Q: What does DFT-r2SCAN give for Al$_3$CuSc$_2$ [Pmm2, no. 25]?
A: The real part of the dielectric function at 633 nm is -4.1 and the imaginary part of the relative permittivity at 633 nm is 15.

Q: What does r²SCAN+rVV10 give for PtRhS4 [C2/m]?
A: The real part of the dielectric function at 633 nm is 10 and the imaginary part of the relative permittivity at 633 nm is 12.

Task: estimate the DFT-r2SCAN result for BaAgGe [Imm2].
Answer: real part of the dielectric function at 633 nm 10 and imaginary part of the relative permittivity at 633 nm 21

Q: What does DFT-r2SCAN give for Au4Si [Im-3m]?
A: The real part of the dielectric function at 633 nm is -8.8 and the imaginary part of the relative permittivity at 633 nm is 25.

Task: estimate the DFT-r2SCAN result for anti-ThCr2Si2-type BiHo$_2$O$_2$.
Answer: real part of the dielectric function at 633 nm 0.04 and imaginary part of the relative permittivity at 633 nm 0.47

Task: estimate the DFT-r2SCAN result for half-Heusler AgAsMg.
Answer: real part of the dielectric function at 633 nm 12 and imaginary part of the relative permittivity at 633 nm 12

Q: What does DFT-r2SCAN give for YZnSn2 [P4/mmm]?
A: The real part of the dielectric function at 633 nm is -13 and the imaginary part of the relative permittivity at 633 nm is 19.

Task: estimate the r²SCAN+rVV10 result for SbSc$_3$Te$_2$ [Immm, no. 71].
Answer: real part of the dielectric function at 633 nm 4.9 and imaginary part of the relative permittivity at 633 nm 6.5

Task: estimate the DFT-r2SCAN result for Ba$_2$InMg [Fm-3m, no. 225].
Answer: real part of the dielectric function at 633 nm -7.4 and imaginary part of the relative permittivity at 633 nm 20

Task: estimate the DFT-r2SCAN result for Ag$_3$Au$_3$Sn$_2$ [C2/m, no. 12].
Answer: real part of the dielectric function at 633 nm -14 and imaginary part of the relative permittivity at 633 nm 20

Task: estimate the r²SCAN+rVV10 result for La$_4$SSe$_2$Sn [Imma, no. 74].
Answer: real part of the dielectric function at 633 nm 3.1 and imaginary part of the relative permittivity at 633 nm 8.2

Task: estimate the DFT-r2SCAN result for Cu$_4$HfZn$_4$ [I4/mmm, no. 139].
Answer: real part of the dielectric function at 633 nm -5.8 and imaginary part of the relative permittivity at 633 nm 24

Task: estimate the DFT-r2SCAN result for LaMg$_8$Ni$_4$ [I4/mmm, no. 139].
Answer: real part of the dielectric function at 633 nm -3.3 and imaginary part of the relative permittivity at 633 nm 17

Q: What does r²SCAN+rVV10 give for Bi$_2$Ga$_3$ [R-3c, no. 167]?
A: The real part of the dielectric function at 633 nm is -5.6 and the imaginary part of the relative permittivity at 633 nm is 35.

Q: What does DFT-r2SCAN give for LaY3Al4 [P4/mmm]?
A: The real part of the dielectric function at 633 nm is -2.8 and the imaginary part of the relative permittivity at 633 nm is 32.

Task: estimate the DFT-r2SCAN result for HfMo$_5$V$_4$ [P4/mmm, no. 123].
Answer: real part of the dielectric function at 633 nm -2.6 and imaginary part of the relative permittivity at 633 nm 27

Q: What does DFT-r2SCAN give for AgAuPdY [F-43m, no. 216]?
A: The real part of the dielectric function at 633 nm is -9.4 and the imaginary part of the relative permittivity at 633 nm is 3.4.

Q: What does DFT-r2SCAN give for Nb3CuC [Cmcm]?
A: The real part of the dielectric function at 633 nm is 0.62 and the imaginary part of the relative permittivity at 633 nm is 26.

Task: estimate the DFT-r2SCAN result for ScNiIn [P-62m].
Answer: real part of the dielectric function at 633 nm 0.63 and imaginary part of the relative permittivity at 633 nm 27

Task: estimate the DFT-r2SCAN result for GaSc [Cmmm, no. 65].
Answer: real part of the dielectric function at 633 nm 7.0 and imaginary part of the relative permittivity at 633 nm 18

Q: What does DFT-r2SCAN give for RhRuZr$_2$ [P4/mmm, no. 123]?
A: The real part of the dielectric function at 633 nm is 1.1 and the imaginary part of the relative permittivity at 633 nm is 16.

Q: What does DFT-r2SCAN give for Ga$_2$Pd$_2$Sc [Pmmn, no. 59]?
A: The real part of the dielectric function at 633 nm is -4.7 and the imaginary part of the relative permittivity at 633 nm is 15.

Q: What does DFT-r2SCAN give for IrTi$_2$ [I4/mmm, no. 139]?
A: The real part of the dielectric function at 633 nm is 10 and the imaginary part of the relative permittivity at 633 nm is 32.

Task: estimate the DFT-r2SCAN result for CaGaIrSn [Cmc2$_1$, no. 36].
Answer: real part of the dielectric function at 633 nm -2.8 and imaginary part of the relative permittivity at 633 nm 13

Task: estimate the DFT-r2SCAN result for Heusler DyAu2In.
Answer: real part of the dielectric function at 633 nm -19 and imaginary part of the relative permittivity at 633 nm 11

Q: What does DFT-r2SCAN give for AuCu$_2$Sc [I4/mmm, no. 139]?
A: The real part of the dielectric function at 633 nm is -0.84 and the imaginary part of the relative permittivity at 633 nm is 12.

Q: What does DFT-r2SCAN give for Co$_3$Ge$_2$Y [P6/mmm, no. 191]?
A: The real part of the dielectric function at 633 nm is -0.62 and the imaginary part of the relative permittivity at 633 nm is 14.

Task: estimate the DFT-r2SCAN result for Zr2CuIn [I4/mmm].
Answer: real part of the dielectric function at 633 nm 0.34 and imaginary part of the relative permittivity at 633 nm 16

Q: What does DFT-r2SCAN give for Sc4PdGa3 [Pmm2]?
A: The real part of the dielectric function at 633 nm is -4.0 and the imaginary part of the relative permittivity at 633 nm is 14.

Task: estimate the DFT-r2SCAN result for Si$_3$Zr$_5$ [I4/mcm, no. 140].
Answer: real part of the dielectric function at 633 nm 2.9 and imaginary part of the relative permittivity at 633 nm 14

Task: estimate the DFT-r2SCAN result for Ag$_6$Ga$_8$Sn [R-3, no. 148].
Answer: real part of the dielectric function at 633 nm -30 and imaginary part of the relative permittivity at 633 nm 23

Q: What does DFT-r2SCAN give for AlIn$_2$Sr$_2$ [C2/m, no. 12]?
A: The real part of the dielectric function at 633 nm is 1.8 and the imaginary part of the relative permittivity at 633 nm is 21.